We ran PET-MAD-S 1.6 (machine-learned potential) on a Pb-on-Tl substitution (site 1 of 2) in FrTl₃I₄ (Cmmm, no. 65) (site fraction 1/12) and found that its substitution energy E_sub is 1.12 eV.

We ran PBEsol on the Fe₂Ni₇(0001) surface (P-31m, no. 162) (6.0 Å slab) and found that its density of states within about 0.2 eV of the Fermi energy is 1.209 states/eV per atom, its degree of spin polarisation around E_F is -71.36 % and its maximum local spin moment is 2.665 μB.

When the (010) surface of Li2BrI (Cm) (8.6 Å film) is calculated with r2SCAN, the surface energy σ is 0.17 J/m².

When a neutral Zn vacancy (site 2 of 2) in Mg3Zn4O7 (Imm2) (28-atom cell) is calculated with r2SCAN, the mean radial displacement of the defect's first coordination shell (positive outward) is 0.222 Å and the displacement d_max of the most displaced host atom is 0.272 Å.

When neutral Mo on the Nb site in NbMo₅ (C2/m, no. 12) (36-atom supercell) is calculated with r2SCAN+SOC, the density of states within about 0.4 eV of the Fermi energy is 0.534 states/eV per atom.

When a (100) film of K2CaBr4 (about 12 Å thick (on the ordered crystal's own axes)) is calculated with HISS+SOC, the calculated bandgap energy is 5.80 eV.

We ran MEAM (force field) on the FeCoNi₄(110) surface (Pmm2, no. 25) (4.0 Å slab) and found that its surface energy σ is 1.75 J/m².

We ran vdW-DF-cx on Ba4SrGaAl5 (P-6m2) and found that its density of states within about 0.4 eV of the Fermi energy is 0.646 states/eV per atom.